First-principles data

We ran LAK with a full core hole on r²SCAN geometries on an O atom (of a hydroxyl; neighbours Ga at 2.02 Å (which has 5 O), Zn at 2.02 Å (5 O), Ga at 2.08 Å (5 O); H at 0.970 Å; 0.97 Å from the defect) at interstitial H (charge +1; as a hydroxyl; nearest metals Ga at 2.4 Å, Ga at 2.7 Å, Zn at 2.7 Å, Ga at 2.8 Å and Ga at 3.2 Å) in non-crystalline InGaZnO4 (remark: such values missed their lab check; a learned potential made the glass; includes a lasting rearrangement of the glass) and found that its shift of the onset of the O K-edge absorption (relative to the same atom without the defect) is 1.36 eV and its shift of the centroid of the O K-edge absorption (relative to the same atom without the defect) is 0.87 eV.